DFT results

MACE-MPA-0 (machine-learned potential) gives Ag2Ga2SeSTe2 (space group C2) (+1% biaxial strain in the (001) plane) an energy relative to the unstrained cell of 0.913 meV/atom and a mean in-plane stress, positive in tension of 0.532 GPa.
r2SCAN+D3(BJ) gives AsSe4SF (space group P1) (remark: doubtful) a static permittivity of 8.
DFT (r2SCAN) gives NiAu2Zn (space group I-4m2) (remark: without LO-TO splitting) a top optical phonon of 177 cm⁻¹.
DFT (PBEsol) predicts that Hg5SSeTe3 (space group R3m) (+1% uniaxial strain along [0001]) has an energy relative to the unstrained cell of 0.557 meV/atom and a uniaxial stress, positive in tension of 0.570 GPa.